{"compound": "monoclinic HfO2", "space_group": "P21/c", "system": "Ti on Hf's site, in its lowest form at each charge", "method": "HSE06", "remark": "the supercell may bias an open shell's anisotropy; not checked against measurements", "change in formation energy at a hydrostatic volume change of -1.5% (charge +1, Fermi level at the valence band top) [meV]": -109, "change in formation energy at a hydrostatic volume change of +1.5% (charge +1, Fermi level at the valence band top) [meV]": 88, "change in formation energy at -2% biaxial strain in the (001) plane (charge +1, Fermi level at the valence band top) [meV]": -257, "change in formation energy at +2% biaxial strain in the (001) plane (charge +1, Fermi level at the valence band top) [meV]": 150, "change in formation energy at -1% strain under uniaxial stress along [100] (charge +1, Fermi level at the valence band top) [meV]": -46, "change in formation energy at +1% strain under uniaxial stress along [100] (charge +1, Fermi level at the valence band top) [meV]": 42}
{"compound": "α-aluminium oxide", "space_group": "R-3c, #167", "system": "Na_Al center, ground-state configuration in each charge state", "method": "HSE06", "remark": "the supercell may bias an open shell's anisotropy; not checked against measurements", "change in formation energy at a hydrostatic volume change of -1.5% (charge -1, Fermi level at the valence band top) [meV]": 227, "change in formation energy at a hydrostatic volume change of +1.5% (charge -1, Fermi level at the valence band top) [meV]": -229, "change in formation energy at -2% biaxial strain in the (001) plane (charge -1, Fermi level at the valence band top) [meV]": 384, "change in formation energy at +2% biaxial strain in the (001) plane (charge -1, Fermi level at the valence band top) [meV]": -651, "change in formation energy at -1% strain under uniaxial stress along [100] in the most favourable orientation (charge -1, Fermi level at the valence band top) [meV]": 47, "change in formation energy at +1% strain under uniaxial stress along [100] in the most favourable orientation (charge -1, Fermi level at the valence band top) [meV]": -145}
{"compound": "β-Si3N4", "space_group": "P63/m", "system": "B on Si's site next to a vacancy of N, in its lowest form at each charge", "method": "HSE06", "remark": "not checked against measurements", "change in formation energy at a hydrostatic volume change of -1.5% (charge +2, Fermi level at the valence band top) [meV]": -10, "change in formation energy at a hydrostatic volume change of +1.5% (charge +2, Fermi level at the valence band top) [meV]": -7, "change in formation energy at -2% biaxial strain in the (001) plane (charge +2, Fermi level at the valence band top) [meV]": 256, "change in formation energy at +2% biaxial strain in the (001) plane (charge +2, Fermi level at the valence band top) [meV]": -492, "change in formation energy at -1% strain under uniaxial stress along [100] in the most favourable orientation (charge +2, Fermi level at the valence band top) [meV]": 1, "change in formation energy at +1% strain under uniaxial stress along [100] in the most favourable orientation (charge +2, Fermi level at the valence band top) [meV]": -99}
{"compound": "calcium difluoride", "space_group": "Fm-3m, #225", "system": "H_i-V_Ca pair, ground-state configuration in each charge state", "method": "HSE06", "remark": "not checked against measurements", "change in formation energy at a hydrostatic volume change of -1.5% (charge -1, Fermi level at the valence band top) [meV]": 77, "change in formation energy at a hydrostatic volume change of +1.5% (charge -1, Fermi level at the valence band top) [meV]": -86, "change in formation energy at -2% biaxial strain in the (001) plane in the most favourable orientation (charge -1, Fermi level at the valence band top) [meV]": 29, "change in formation energy at +2% biaxial strain in the (001) plane in the most favourable orientation (charge -1, Fermi level at the valence band top) [meV]": -371, "change in formation energy at -1% strain under uniaxial stress along [110] in the most favourable orientation (charge -1, Fermi level at the valence band top) [meV]": 4, "change in formation energy at +1% strain under uniaxial stress along [110] in the most favourable orientation (charge -1, Fermi level at the valence band top) [meV]": -48}
{"compound": "InGaZnO4", "space_group": "P2/m", "system": "Li on Zn's site, with its cations ordered, in its lowest form at each charge", "method": "HSE06", "remark": "the supercell may bias an open shell's anisotropy; not checked against measurements", "change in formation energy at a hydrostatic volume change of -1.5% (charge +1, Fermi level at the valence band top) [meV]": 38, "change in formation energy at a hydrostatic volume change of +1.5% (charge +1, Fermi level at the valence band top) [meV]": -48, "change in formation energy at -2% biaxial strain in the (001) plane (charge +1, Fermi level at the valence band top) [meV]": -72, "change in formation energy at +2% biaxial strain in the (001) plane (charge +1, Fermi level at the valence band top) [meV]": 88, "change in formation energy at -1% strain under uniaxial stress along [100] (charge +1, Fermi level at the valence band top) [meV]": -2, "change in formation energy at +1% strain under uniaxial stress along [100] (charge +1, Fermi level at the valence band top) [meV]": 0}
{"compound": "monoclinic gallia", "system": "Si_Ga center, ground-state configuration in each charge state", "method": "HSE06", "remark": "not checked against measurements", "change in formation energy at a hydrostatic volume change of -1.5% (charge +1, Fermi level at the valence band top) [meV]": -77, "change in formation energy at a hydrostatic volume change of +1.5% (charge +1, Fermi level at the valence band top) [meV]": 73, "change in formation energy at -2% biaxial strain in the (001) plane (charge +1, Fermi level at the valence band top) [meV]": -116, "change in formation energy at +2% biaxial strain in the (001) plane (charge +1, Fermi level at the valence band top) [meV]": 212, "change in formation energy at -1% strain under uniaxial stress along [100] (charge +1, Fermi level at the valence band top) [meV]": -3, "change in formation energy at +1% strain under uniaxial stress along [100] (charge +1, Fermi level at the valence band top) [meV]": 3}
{"compound": "4H-carborundum", "system": "H_i-Cl_C pair, ground-state configuration in each charge state", "method": "HSE06", "remark": "not checked against measurements", "change in formation energy at a hydrostatic volume change of -1.5% (charge 0) [meV]": 328, "change in formation energy at a hydrostatic volume change of +1.5% (charge 0) [meV]": -324, "change in formation energy at -2% biaxial strain in the (001) plane (charge 0) [meV]": 787, "change in formation energy at +2% biaxial strain in the (001) plane (charge 0) [meV]": -845, "change in formation energy at -1% strain under uniaxial stress along [100] in the most favourable orientation (charge 0) [meV]": 126, "change in formation energy at +1% strain under uniaxial stress along [100] in the most favourable orientation (charge 0) [meV]": -185}
{"compound": "B2 NiAl", "space_group": "Pm-3m", "system": "Li on Al's site", "method": "PBEsol", "remark": "not checked against measurements", "change in formation energy at a hydrostatic volume change of -1.5% [meV]": -30, "change in formation energy at a hydrostatic volume change of +1.5% [meV]": 24, "change in formation energy at -2% biaxial strain in the (001) plane [meV]": -46, "change in formation energy at +2% biaxial strain in the (001) plane [meV]": 8, "change in formation energy at -1% strain under uniaxial stress along [100] [meV]": -5, "change in formation energy at +1% strain under uniaxial stress along [100] [meV]": 3}
{"compound": "diamond cubic Si", "space_group": "Fd-3m", "system": "N on Si's site next to a vacancy of Si, in its lowest form at each charge", "method": "HSE06", "change in formation energy at a hydrostatic volume change of -1.5% (charge +1, Fermi level at the valence band top) [meV]": -280, "change in formation energy at a hydrostatic volume change of +1.5% (charge +1, Fermi level at the valence band top) [meV]": 244, "change in formation energy at +2% biaxial strain in the (001) plane in the most favourable orientation (charge +1, Fermi level at the valence band top) [meV]": 501, "change in formation energy at +1% strain under uniaxial stress along [110] in the most favourable orientation (charge +1, Fermi level at the valence band top) [meV]": 36}
{"compound": "HfZrO4", "space_group": "Pc", "system": "Mg on Hf's site next to interstitial H, an ordered alloy, in its lowest form at each charge", "method": "HSE06", "remark": "not checked against measurements", "change in formation energy at a hydrostatic volume change of -1.5% (charge -1, Fermi level at the valence band top) [meV]": 36, "change in formation energy at a hydrostatic volume change of +1.5% (charge -1, Fermi level at the valence band top) [meV]": -43, "change in formation energy at -2% biaxial strain in the (001) plane (charge -1, Fermi level at the valence band top) [meV]": -29, "change in formation energy at +2% biaxial strain in the (001) plane (charge -1, Fermi level at the valence band top) [meV]": -41, "change in formation energy at -1% strain under uniaxial stress along [100] (charge -1, Fermi level at the valence band top) [meV]": -18, "change in formation energy at +1% strain under uniaxial stress along [100] (charge -1, Fermi level at the valence band top) [meV]": 10}
{"compound": "hafnium orthosilicate", "space_group": "I41/amd, #141", "system": "Zn_Hf center, ground-state configuration in each charge state", "method": "HSE06", "remark": "not checked against measurements", "change in formation energy at a hydrostatic volume change of -1.5% (charge 0) [meV]": 49, "change in formation energy at a hydrostatic volume change of +1.5% (charge 0) [meV]": -89, "change in formation energy at -2% biaxial strain in the (001) plane (charge 0) [meV]": -165, "change in formation energy at +2% biaxial strain in the (001) plane (charge 0) [meV]": -112, "change in formation energy at -1% strain under uniaxial stress along [100] in the most favourable orientation (charge 0) [meV]": -61, "change in formation energy at +1% strain under uniaxial stress along [100] in the most favourable orientation (charge 0) [meV]": -44}
{"compound": "wurtzite GaN", "space_group": "P63mc", "system": "B on Ga's site next to interstitial F, in its lowest form at each charge", "method": "HSE06", "remark": "not checked against measurements", "change in formation energy at a hydrostatic volume change of -1.5% (charge -1, Fermi level at the valence band top) [meV]": 41, "change in formation energy at a hydrostatic volume change of +1.5% (charge -1, Fermi level at the valence band top) [meV]": -44, "change in formation energy at -2% biaxial strain in the (001) plane (charge -1, Fermi level at the valence band top) [meV]": -567, "change in formation energy at +2% biaxial strain in the (001) plane (charge -1, Fermi level at the valence band top) [meV]": 357, "change in formation energy at -1% strain under uniaxial stress along [100] in the most favourable orientation (charge -1, Fermi level at the valence band top) [meV]": -132, "change in formation energy at +1% strain under uniaxial stress along [100] in the most favourable orientation (charge -1, Fermi level at the valence band top) [meV]": 50}
{"compound": "fluorite-type nickel disilicide", "system": "In_Ni center", "method": "PBEsol", "remark": "not checked against measurements", "change in formation energy at a hydrostatic volume change of -1.5% [meV]": 382, "change in formation energy at a hydrostatic volume change of +1.5% [meV]": -371, "change in formation energy at -2% biaxial strain in the (001) plane [meV]": 275, "change in formation energy at +2% biaxial strain in the (001) plane [meV]": -216, "change in formation energy at -1% strain under uniaxial stress along [100] [meV]": 50, "change in formation energy at +1% strain under uniaxial stress along [100] [meV]": -39}
{"compound": "body-centered cubic tantalum metal", "system": "Mn_Ta center", "method": "PBEsol", "remark": "this method missed its lab check", "change in formation energy at a hydrostatic volume change of -1.5% [meV]": -143, "change in formation energy at a hydrostatic volume change of +1.5% [meV]": 137, "change in formation energy at -2% biaxial strain in the (110) plane [meV]": -209, "change in formation energy at +2% biaxial strain in the (110) plane [meV]": 146, "change in formation energy at -1% strain under uniaxial stress along [100] [meV]": -25, "change in formation energy at +1% strain under uniaxial stress along [100] [meV]": 24}
{"compound": "alpha-quartz SiO2", "space_group": "P3221", "system": "As on O's site, in its lowest form at each charge", "method": "HSE06", "remark": "not checked against measurements", "change in formation energy at a hydrostatic volume change of -1.5% (charge -1, Fermi level at the valence band top) [meV]": 114, "change in formation energy at a hydrostatic volume change of +1.5% (charge -1, Fermi level at the valence band top) [meV]": -112, "change in formation energy at -2% biaxial strain in the (001) plane (charge -1, Fermi level at the valence band top) [meV]": 310, "change in formation energy at +2% biaxial strain in the (001) plane (charge -1, Fermi level at the valence band top) [meV]": -313, "change in formation energy at -1% strain under uniaxial stress along [100] in the most favourable orientation (charge -1, Fermi level at the valence band top) [meV]": 58, "change in formation energy at +1% strain under uniaxial stress along [100] in the most favourable orientation (charge -1, Fermi level at the valence band top) [meV]": -114}
{"compound": "MnP-type nickel monosilicide", "space_group": "Pnma, #62", "system": "Al_Ni center", "method": "PBEsol", "remark": "not checked against measurements", "change in formation energy at a hydrostatic volume change of -1.5% [meV]": 122, "change in formation energy at a hydrostatic volume change of +1.5% [meV]": -120, "change in formation energy at -2% biaxial strain in the (001) plane [meV]": 201, "change in formation energy at +2% biaxial strain in the (001) plane [meV]": -233, "change in formation energy at -1% strain under uniaxial stress along [100] [meV]": 4, "change in formation energy at +1% strain under uniaxial stress along [100] [meV]": -9}
{"compound": "wurtzite ZnO", "space_group": "P63mc", "system": "Si on Zn's site next to a vacancy of Zn, in its lowest form at each charge", "method": "HSE06", "remark": "not checked against measurements", "change in formation energy at a hydrostatic volume change of -1.5% (charge 0) [meV]": -42, "change in formation energy at a hydrostatic volume change of +1.5% (charge 0) [meV]": 20, "change in formation energy at -2% biaxial strain in the (001) plane (charge 0) [meV]": -36, "change in formation energy at +2% biaxial strain in the (001) plane (charge 0) [meV]": -66, "change in formation energy at -1% strain under uniaxial stress along [100] in the most favourable orientation (charge 0) [meV]": -16, "change in formation energy at +1% strain under uniaxial stress along [100] in the most favourable orientation (charge 0) [meV]": -22}
{"compound": "wurtzite AlN", "space_group": "P63mc", "system": "Sr on Al's site, in its lowest form at each charge", "method": "HSE06", "remark": "not checked against measurements", "change in formation energy at a hydrostatic volume change of -1.5% (charge +1, Fermi level at the valence band top) [meV]": 325, "change in formation energy at a hydrostatic volume change of +1.5% (charge +1, Fermi level at the valence band top) [meV]": -319, "change in formation energy at -2% biaxial strain in the (001) plane (charge +1, Fermi level at the valence band top) [meV]": 454, "change in formation energy at +2% biaxial strain in the (001) plane (charge +1, Fermi level at the valence band top) [meV]": -490, "change in formation energy at -1% strain under uniaxial stress along [100] in the most favourable orientation (charge +1, Fermi level at the valence band top) [meV]": 72, "change in formation energy at +1% strain under uniaxial stress along [100] in the most favourable orientation (charge +1, Fermi level at the valence band top) [meV]": -90}
{"compound": "Si2N2O", "space_group": "Cmc21", "system": "vacancy of N next to interstitial H, in its lowest form at each charge", "method": "HSE06", "remark": "not checked against measurements", "change in formation energy at a hydrostatic volume change of -1.5% (charge -2, Fermi level at the valence band top) [meV]": 58, "change in formation energy at a hydrostatic volume change of +1.5% (charge -2, Fermi level at the valence band top) [meV]": -43, "change in formation energy at -2% biaxial strain in the (001) plane (charge -2, Fermi level at the valence band top) [meV]": -17, "change in formation energy at +2% biaxial strain in the (001) plane (charge -2, Fermi level at the valence band top) [meV]": 20, "change in formation energy at -1% strain under uniaxial stress along [100] (charge -2, Fermi level at the valence band top) [meV]": 115, "change in formation energy at +1% strain under uniaxial stress along [100] (charge -2, Fermi level at the valence band top) [meV]": -126}
{"compound": "zinc-blende InP", "space_group": "F-43m", "system": "B on In's site, in its lowest form at each charge", "method": "HSE06", "change in formation energy at a hydrostatic volume change of -1.5% (charge 0) [meV]": -252, "change in formation energy at a hydrostatic volume change of +1.5% (charge 0) [meV]": 241, "change in formation energy at -2% biaxial strain in the (001) plane (charge 0) [meV]": -308, "change in formation energy at +2% biaxial strain in the (001) plane (charge 0) [meV]": 302, "change in formation energy at -1% strain under uniaxial stress along [110] (charge 0) [meV]": -76, "change in formation energy at +1% strain under uniaxial stress along [110] (charge 0) [meV]": 75}
{"compound": "carbon", "space_group": "Fd-3m, #227", "system": "S_C center, ground-state configuration in each charge state", "method": "HSE06", "change in formation energy at a hydrostatic volume change of -1.5% (charge +1, Fermi level at the valence band top) [meV]": 354, "change in formation energy at a hydrostatic volume change of +1.5% (charge +1, Fermi level at the valence band top) [meV]": -345, "change in formation energy at -2% biaxial strain in the (001) plane in the most favourable orientation (charge +1, Fermi level at the valence band top) [meV]": 908, "change in formation energy at +2% biaxial strain in the (001) plane in the most favourable orientation (charge +1, Fermi level at the valence band top) [meV]": -778, "change in formation energy at -1% strain under uniaxial stress along [110] in the most favourable orientation (charge +1, Fermi level at the valence band top) [meV]": 223, "change in formation energy at +1% strain under uniaxial stress along [110] in the most favourable orientation (charge +1, Fermi level at the valence band top) [meV]": -240}
{"compound": "aluminium arsenide", "system": "O_As center, ground-state configuration in each charge state", "method": "HSE06", "remark": "a charge isn't stable at this strain; not checked against measurements", "change in formation energy at a hydrostatic volume change of -1.5% (charge 0) [meV]": -163, "change in formation energy at -2% biaxial strain in the (001) plane in the most favourable orientation (charge 0) [meV]": -281, "change in formation energy at +2% biaxial strain in the (001) plane in the most favourable orientation (charge 0) [meV]": 189, "change in formation energy at -1% strain under uniaxial stress along [110] in the most favourable orientation (charge 0) [meV]": -101, "change in formation energy at +1% strain under uniaxial stress along [110] in the most favourable orientation (charge 0) [meV]": 3}
{"compound": "bixbyite indium sesquioxide", "space_group": "Ia-3, #206", "system": "Ca_In center, ground-state configuration in each charge state", "method": "HSE06", "remark": "not checked against measurements", "change in formation energy at a hydrostatic volume change of -1.5% (charge -1, Fermi level at the valence band top) [meV]": 91, "change in formation energy at a hydrostatic volume change of +1.5% (charge -1, Fermi level at the valence band top) [meV]": -91, "change in formation energy at -2% biaxial strain in the (001) plane in the most favourable orientation (charge -1, Fermi level at the valence band top) [meV]": 77, "change in formation energy at +2% biaxial strain in the (001) plane in the most favourable orientation (charge -1, Fermi level at the valence band top) [meV]": -166, "change in formation energy at -1% strain under uniaxial stress along [110] in the most favourable orientation (charge -1, Fermi level at the valence band top) [meV]": 10, "change in formation energy at +1% strain under uniaxial stress along [110] in the most favourable orientation (charge -1, Fermi level at the valence band top) [meV]": -31}
{"compound": "baddeleyite (zirconium oxide)", "system": "Pt_Zr center, ground-state configuration in each charge state", "method": "HSE06", "remark": "not checked against measurements", "change in formation energy at a hydrostatic volume change of -1.5% (charge 0) [meV]": -16, "change in formation energy at a hydrostatic volume change of +1.5% (charge 0) [meV]": 24, "change in formation energy at -2% biaxial strain in the (001) plane (charge 0) [meV]": -196, "change in formation energy at +2% biaxial strain in the (001) plane (charge 0) [meV]": 159, "change in formation energy at -1% strain under uniaxial stress along [100] (charge 0) [meV]": 5, "change in formation energy at +1% strain under uniaxial stress along [100] (charge 0) [meV]": -3}
{"compound": "gallium(III) antimonide", "system": "H_i center, ground-state configuration in each charge state", "method": "HSE06", "remark": "not checked against measurements", "change in formation energy at a hydrostatic volume change of -1.5% (charge +1, Fermi level at the valence band top) [meV]": 82, "change in formation energy at a hydrostatic volume change of +1.5% (charge +1, Fermi level at the valence band top) [meV]": -78, "change in formation energy at -2% biaxial strain in the (001) plane in the most favourable orientation (charge +1, Fermi level at the valence band top) [meV]": 202, "change in formation energy at +2% biaxial strain in the (001) plane in the most favourable orientation (charge +1, Fermi level at the valence band top) [meV]": 17, "change in formation energy at -1% strain under uniaxial stress along [110] in the most favourable orientation (charge +1, Fermi level at the valence band top) [meV]": 81, "change in formation energy at +1% strain under uniaxial stress along [110] in the most favourable orientation (charge +1, Fermi level at the valence band top) [meV]": -7}
{"compound": "titanium mononitride", "system": "In_Ti center", "method": "PBEsol", "remark": "not checked against measurements", "change in formation energy at a hydrostatic volume change of -1.5% [meV]": 196, "change in formation energy at a hydrostatic volume change of +1.5% [meV]": -191, "change in formation energy at -2% biaxial strain in the (001) plane [meV]": 419, "change in formation energy at +2% biaxial strain in the (001) plane [meV]": -409, "change in formation energy at -1% strain under uniaxial stress along [100] [meV]": 86, "change in formation energy at +1% strain under uniaxial stress along [100] [meV]": -86}
{"compound": "gallium(III) phosphide", "system": "H_i-V_Ga pair, ground-state configuration in each charge state", "method": "HSE06", "remark": "not checked against measurements", "change in formation energy at a hydrostatic volume change of -1.5% (charge -2, Fermi level at the valence band top) [meV]": -64, "change in formation energy at a hydrostatic volume change of +1.5% (charge -2, Fermi level at the valence band top) [meV]": 47, "change in formation energy at -2% biaxial strain in the (001) plane in the most favourable orientation (charge -2, Fermi level at the valence band top) [meV]": -287, "change in formation energy at +2% biaxial strain in the (001) plane in the most favourable orientation (charge -2, Fermi level at the valence band top) [meV]": -229, "change in formation energy at -1% strain under uniaxial stress along [110] in the most favourable orientation (charge -2, Fermi level at the valence band top) [meV]": -154, "change in formation energy at +1% strain under uniaxial stress along [110] in the most favourable orientation (charge -2, Fermi level at the valence band top) [meV]": -60}
{"compound": "tetragonal germanium oxide", "system": "V_O-As_Ge pair, ground-state configuration in each charge state", "method": "HSE06", "remark": "the pair may not be bound; not checked against measurements", "change in formation energy at a hydrostatic volume change of -1.5% (charge +3, Fermi level at the valence band top) [meV]": 111, "change in formation energy at a hydrostatic volume change of +1.5% (charge +3, Fermi level at the valence band top) [meV]": -133, "change in formation energy at -2% biaxial strain in the (001) plane (charge +3, Fermi level at the valence band top) [meV]": 135, "change in formation energy at +2% biaxial strain in the (001) plane (charge +3, Fermi level at the valence band top) [meV]": -368, "change in formation energy at -1% strain under uniaxial stress along [100] (charge +3, Fermi level at the valence band top) [meV]": 10, "change in formation energy at +1% strain under uniaxial stress along [100] (charge +3, Fermi level at the valence band top) [meV]": -58}
{"compound": "L12 scandium trialuminide", "system": "Sb_Sc center", "method": "PBEsol", "remark": "not checked against measurements", "change in formation energy at a hydrostatic volume change of -1.5% [meV]": 97, "change in formation energy at a hydrostatic volume change of +1.5% [meV]": -95, "change in formation energy at -2% biaxial strain in the (001) plane [meV]": 176, "change in formation energy at +2% biaxial strain in the (001) plane [meV]": -220, "change in formation energy at -1% strain under uniaxial stress along [100] [meV]": 37, "change in formation energy at +1% strain under uniaxial stress along [100] [meV]": -45}